formula, symmetry, theory, result
lanthanum copper germanide La₃Cu₄Ge₂, C2/m, DFT (r2SCAN), La 5d orbital occupancy per atom 2.1; centroid of the occupied La 5d PDOS (EF = 0) -2.32 eV; La 4f orbital occupancy per atom 0.2; centroid of the occupied La 4f PDOS (EF = 0) -1.60 eV; Cu 3d orbital occupancy per atom 9.7; centroid of the occupied Cu 3d PDOS (EF = 0) -3.11 eV
C₁₂H₈AgAsF₆N₄S, P1̄, r2SCAN+rVV10, S 3p orbital occupancy per atom 3.6; S 3p-band center vs. VBM (occupied states) -4.76 eV; F 2p orbital occupancy per atom 5.4; F 2p-band center vs. VBM (occupied states) -5.53 eV
indium gallium germanide InGa₂Ge₂, I4/mmm, DFT (r2SCAN), Ga 4p orbital occupancy per atom 1.8; centroid of the occupied Ga 4p PDOS (EF = 0) -4.60 eV; Ge 4s orbital occupancy per atom 1.3; centroid of the occupied Ge 4s PDOS (EF = 0) -8.62 eV; Ge 4p orbital occupancy per atom 2.7; centroid of the occupied Ge 4p PDOS (EF = 0) -3.66 eV
Y3NiIn3Ga2, P-62m, DFT (r2SCAN), Y 4d orbital occupancy per atom 2.1; centroid of the occupied Y 4d PDOS (EF = 0) -2.19 eV; Ni 3d orbital occupancy per atom 8.9; centroid of the occupied Ni 3d PDOS (EF = 0) -1.86 eV; In 5s orbital occupancy per atom 1.0; centroid of the occupied In 5s PDOS (EF = 0) -6.36 eV
RaSrMnAmO6, F-43m, r2SCAN+U, O 2p orbital occupancy per atom 5.0; O 2p-band center vs. VBM (occupied states) -3.03 eV
Mg6Sn5Bi, Immm, DFT (r2SCAN), Bi 6p orbital occupancy per atom 4.0; centroid of the occupied Bi 6p PDOS (EF = 0) -3.22 eV
BaCr₂AsO₁₀, P1̄, DFT (r2SCAN), As 4p orbital occupancy per atom 1.2; As 4p-band center vs. VBM (occupied states) -5.07 eV; O 2p orbital occupancy per atom 4.7; O 2p-band center vs. VBM (occupied states) -2.25 eV
calcium magnesium plutonium nitride CaMgPuN₃, P2₁/m, DFT (r2SCAN), Pu 6d orbital occupancy per atom 1.8; centroid of the occupied Pu 6d PDOS (EF = 0) -3.43 eV; Pu 5f orbital occupancy per atom 4.9; centroid of the occupied Pu 5f PDOS (EF = 0) -1.73 eV; N 2p orbital occupancy per atom 4.2; centroid of the occupied N 2p PDOS (EF = 0) -2.70 eV
C₁₀H₁₂Cl₄CoN₂, P1̄, r2SCAN+rVV10, C 2p orbital occupancy per atom 2.6; C 2p-band center vs. VBM (occupied states) -5.91 eV; Cl 3p orbital occupancy per atom 5.7; Cl 3p-band center vs. VBM (occupied states) -2.59 eV
La₄Co₂Ag intermetallic, Cmcm, DFT (r2SCAN), Ag 4d orbital occupancy per atom 9.8; centroid of the occupied Ag 4d PDOS (EF = 0) -5.11 eV
cerium protactinium oxide Ce₆Pa₄O₁₉, Cm, DFT (r2SCAN), Pa 5f orbital occupancy per atom 1.5; centroid of the occupied Pa 5f PDOS (EF = 0) -4.80 eV; O 2p orbital occupancy per atom 4.7; centroid of the occupied O 2p PDOS (EF = 0) -5.08 eV
Zr₆PtZn₅ intermetallic, Immm, DFT (r2SCAN), Zr 4d orbital occupancy per atom 3.4; centroid of the occupied Zr 4d PDOS (EF = 0) -2.04 eV; Pt 5d orbital occupancy per atom 8.9; centroid of the occupied Pt 5d PDOS (EF = 0) -4.06 eV; Zn 3d orbital occupancy per atom 9.9; centroid of the occupied Zn 3d PDOS (EF = 0) -7.49 eV
CsBiP₂S₆, P2₁, r2SCAN+rVV10, Cs 5p orbital occupancy per atom 6.0; Cs 5p-band center vs. VBM (occupied states) -6.92 eV; Bi 6s orbital occupancy per atom 2.0; Bi 6s-band center vs. VBM (occupied states) -9.82 eV; Bi 6p orbital occupancy per atom 2.1; P 3p orbital occupancy per atom 2.9
Cs₂K₂HgBi₂ intermetallic, R3̄m, r2SCAN+rVV10, Bi 6s orbital occupancy per atom 1.8; Bi 6s-band center vs. VBM (occupied states) -9.76 eV; Bi 6p orbital occupancy per atom 4.5; Bi 6p-band center vs. VBM (occupied states) -0.67 eV
La₅CuGa₄ intermetallic, P4/mmm, DFT (r2SCAN), Ga 4s orbital occupancy per atom 1.2; centroid of the occupied Ga 4s PDOS (EF = 0) -5.85 eV; Ga 4p orbital occupancy per atom 1.9; centroid of the occupied Ga 4p PDOS (EF = 0) -1.39 eV
lanthanum rhodium platinum phosphide LaRhPtP₂, P4/nmm, DFT (r2SCAN), Pt 5d orbital occupancy per atom 8.7; centroid of the occupied Pt 5d PDOS (EF = 0) -4.72 eV; P 3p orbital occupancy per atom 3.5; centroid of the occupied P 3p PDOS (EF = 0) -4.65 eV
W₂C (ditungsten carbide), Pnnm, DFT (r2SCAN), W 5d orbital occupancy per atom 4.9; centroid of the occupied W 5d PDOS (EF = 0) -3.96 eV; C 2p orbital occupancy per atom 3.3; centroid of the occupied C 2p PDOS (EF = 0) -6.27 eV
C₃₀H₂₀Co₂N₆O₈, P1̄, r2SCAN+rVV10, N 2p orbital occupancy per atom 3.3; N 2p-band center vs. VBM (occupied states) -5.91 eV; H 1s orbital occupancy per atom 0.7; H 1s-band center vs. VBM (occupied states) -6.92 eV
C₆H₇N₂NaO₆, P1̄, r2SCAN+rVV10, C 2p orbital occupancy per atom 2.3; C 2p-band center vs. VBM (occupied states) -5.37 eV; O 2p orbital occupancy per atom 4.8; O 2p-band center vs. VBM (occupied states) -3.23 eV; N 2p orbital occupancy per atom 3.4; N 2p-band center vs. VBM (occupied states) -3.69 eV
YCu₆Ga₄ intermetallic, P6̄m2, DFT (r2SCAN), Y 4d orbital occupancy per atom 2.3; centroid of the occupied Y 4d PDOS (EF = 0) -2.29 eV; Cu 3d orbital occupancy per atom 9.7; centroid of the occupied Cu 3d PDOS (EF = 0) -3.41 eV; Ga 4s orbital occupancy per atom 1.3; centroid of the occupied Ga 4s PDOS (EF = 0) -6.89 eV
TlMnInI4, P21/m, r2SCAN+U+rVV10, Tl 6s orbital occupancy per atom 2.0; Tl 6s-band center vs. VBM (occupied states) -4.33 eV; Tl 6p orbital occupancy per atom 1.0; Mn 3d orbital occupancy per atom 5.3; Mn 3d-band center vs. VBM (occupied states) -3.96 eV; In 5s orbital occupancy per atom 2.0
Y₃CuSn₃ intermetallic, C2/m, DFT (r2SCAN), Sn 5p orbital occupancy per atom 3.1; centroid of the occupied Sn 5p PDOS (EF = 0) -2.60 eV
barium iridium phosphide BaIr₂P₂, C2/c, DFT (r2SCAN), Ba 5p orbital occupancy per atom 6.0; centroid of the occupied Ba 5p PDOS (EF = 0) -13.56 eV; Ir 5d orbital occupancy per atom 8.0; centroid of the occupied Ir 5d PDOS (EF = 0) -3.61 eV; P 3p orbital occupancy per atom 3.7; centroid of the occupied P 3p PDOS (EF = 0) -4.98 eV
C₁₂H₁₂F₅NO₄Ti, P1̄, r2SCAN+rVV10, N 2p orbital occupancy per atom 3.4; N 2p-band center vs. VBM (occupied states) -4.73 eV; H 1s orbital occupancy per atom 0.7; H 1s-band center vs. VBM (occupied states) -5.31 eV; Ti 3d orbital occupancy per atom 2.1; Ti 3d-band center vs. VBM (occupied states) -3.36 eV
calcium titanium nitride CaTiN₂, R3̄m, DFT (r2SCAN), Ti 3d orbital occupancy per atom 2.2; Ti 3d-band center vs. VBM (occupied states) -3.12 eV; N 2p orbital occupancy per atom 4.4; N 2p-band center vs. VBM (occupied states) -2.70 eV
ordered CuGa₀.₅Al₀.₅Se₂, I4̄, DFT (r2SCAN), Se 4p orbital occupancy per atom 4.7; Se 4p-band center vs. VBM (occupied states) -3.87 eV
La2Pd4AgZn3, P-4m2, DFT (r2SCAN), La 5d orbital occupancy per atom 2.2; centroid of the occupied La 5d PDOS (EF = 0) -2.51 eV; La 4f orbital occupancy per atom 0.2; centroid of the occupied La 4f PDOS (EF = 0) -2.06 eV; Pd 4d orbital occupancy per atom 9.4; centroid of the occupied Pd 4d PDOS (EF = 0) -3.12 eV
strontium nickel aluminum germanide Sr₂Ni₄AlGe₃, P4̄m2, DFT (r2SCAN), Ge 4p orbital occupancy per atom 3.3; centroid of the occupied Ge 4p PDOS (EF = 0) -3.02 eV
Y2CoRhAl, Imm2, DFT (r2SCAN), Y 4d orbital occupancy per atom 2.0; centroid of the occupied Y 4d PDOS (EF = 0) -2.21 eV; Co 3d orbital occupancy per atom 7.9; centroid of the occupied Co 3d PDOS (EF = 0) -1.63 eV; Rh 4d orbital occupancy per atom 8.5; centroid of the occupied Rh 4d PDOS (EF = 0) -2.65 eV
cesium zinc bromide CsZnBr₃, C2/m, r2SCAN+rVV10, Cs 5p orbital occupancy per atom 6.0; Cs 5p-band center vs. VBM (occupied states) -6.59 eV; Zn 3d orbital occupancy per atom 10; Zn 3d-band center vs. VBM (occupied states) -5.45 eV; Br 4p orbital occupancy per atom 5.7; Br 4p-band center vs. VBM (occupied states) -1.24 eV
Ti₁₀CuSn₇ intermetallic, P3̄1m, DFT (r2SCAN), Ti 3d orbital occupancy per atom 3.0; centroid of the occupied Ti 3d PDOS (EF = 0) -1.41 eV; Cu 3d orbital occupancy per atom 9.7; centroid of the occupied Cu 3d PDOS (EF = 0) -3.36 eV; Sn 5s orbital occupancy per atom 1.4; centroid of the occupied Sn 5s PDOS (EF = 0) -7.92 eV
Na₄OAt₂, I4/mmm, r2SCAN+rVV10, O 2p orbital occupancy per atom 5.4; O 2p-band center vs. VBM (occupied states) -0.21 eV; At 6p orbital occupancy per atom 5.6; At 6p-band center vs. VBM (occupied states) -2.17 eV